Simulation summary

1. Sr2Pt2Sn3 (C2/m): r²SCAN ε″ (interband, 3 eV) 8.6, ε″ (interband, 5 eV) 6.3
2. C15 CaAl2 (Fd-3m): r²SCAN ε″ (interband, 3 eV) 12, ε″ (interband, 5 eV) 4.6
3. rhombohedral Ag₇Cu (R3̄m, rhombohedral): r²SCAN ε″ (interband, 0.5 eV) 7.8, ε″ (interband, 0.75 eV) 2.2, ε″ (interband, 1 eV) 0.72, ε″ (interband, 1.25 eV) 0.40, ε″ (interband, 1.5 eV) 0.24, ε″ (interband, 2 eV) 0.62
4. hexagonal AlCuNiHf (P6₃mc, hexagonal): r²SCAN ε″ (interband, 0.5 eV) 32, ε″ (interband, 0.75 eV) 37, ε″ (interband, 1 eV) 29, ε″ (interband, 1.25 eV) 20, ε″ (interband, 1.5 eV) 16, ε″ (interband, 2 eV) 16
5. monoclinic Ti₂Zr₂N₃ (C2/m, monoclinic): r²SCAN ε″ (interband, 0.5 eV) 68, ε″ (interband, 0.75 eV) 41, ε″ (interband, 1 eV) 29, ε″ (interband, 1.25 eV) 23, ε″ (interband, 1.5 eV) 19, ε″ (interband, 2 eV) 19
6. orthorhombic AgBa₂Se₃ (Cmcm, orthorhombic): r²SCAN+rVV10 ε″ (interband, 3 eV) 0.94, ε″ (interband, 5 eV) 5.7
7. hexagonal Ni₄PrB (P6/mmm, hexagonal): r²SCAN ε″ (interband, 0.5 eV) 68, ε″ (interband, 0.75 eV) 56, ε″ (interband, 1 eV) 44, ε″ (interband, 1.25 eV) 32, ε″ (interband, 1.5 eV) 30, ε″ (interband, 2 eV) 25
8. monoclinic La₄GeBiTe₂ (P2/m, monoclinic): r²SCAN+rVV10 ε″ (interband, 0.5 eV) 1.1, ε″ (interband, 0.75 eV) 0.34, ε″ (interband, 1 eV) 1.3, ε″ (interband, 1.25 eV) 5.5, ε″ (interband, 1.5 eV) 8.3, ε″ (interband, 2 eV) 7.1
9. monoclinic Al₂Au₃Zr₂ (C2/m, monoclinic): r²SCAN ε″ (interband, 3 eV) 13, ε″ (interband, 5 eV) 10
10. tetragonal Ru₃MgSc₄ (P4/mmm, tetragonal): r²SCAN ε″ (interband, 3 eV) 13, ε″ (interband, 5 eV) 10
11. hexagonal Co₂LaSi (P6₃/mmc, hexagonal): r²SCAN ε″ (interband, 0.5 eV) 49, ε″ (interband, 0.75 eV) 36, ε″ (interband, 1 eV) 24, ε″ (interband, 1.25 eV) 22, ε″ (interband, 1.5 eV) 22, ε″ (interband, 2 eV) 17
12. Nb14RuIr (Cmmm): r²SCAN ε″ (interband, 0.5 eV) 104, ε″ (interband, 0.75 eV) 58, ε″ (interband, 1 eV) 47, ε″ (interband, 1.25 eV) 42, ε″ (interband, 1.5 eV) 37, ε″ (interband, 2 eV) 28